ZnAl₇ [P4/mmm] was studied in DFT (r2SCAN), where its bulk modulus B equals 92 GPa.